DFT results

Crystal & System & Functional & Remark & Shift of the vacuum level from the unmodified surface (against the potential deep in the slab) [eV] \\
\hline
monolayer H-terminated Ge(110) (one H per top Ge atom) after adsorbing 4.4 HF molecules per nm² & periodic surface cell, 1.36 nm² in area & RPBE//r²SCAN+rVV10 & a rebuilt layer, which a real surface needn't reach; r2SCAN+rVV10 missed its lab check on level shifts & 0.51 \\
α-quartz SiO$_2$(0001) with 9.7 nm⁻² geminal silanols, after Cl substitution of 6.3 nm⁻² OH & periodic surface cell, 1.44 nm² in area & r²SCAN+rVV10 & a rebuilt layer, which a real surface needn't reach & 0.35 \\
otherwise clean (10$\bar{1}$0) surface of wurtzite ZnO at an adsorbed hydrogen coverage of 4.5 atoms nm⁻² & periodic surface cell, 1.34 nm² in area & HSE06//r²SCAN+rVV10 & - & 0.41 \\
Si(111)(2×2) + 10.4 Cl/nm², adsorbed on the bare adatom–rest-atom surface & periodic surface cell, 1.53 nm² in area & rev-vdW-DF2//r²SCAN+rVV10 & a rebuilt layer, which a real surface needn't reach; r2SCAN+rVV10 missed its lab check on level shifts & 0.98 \\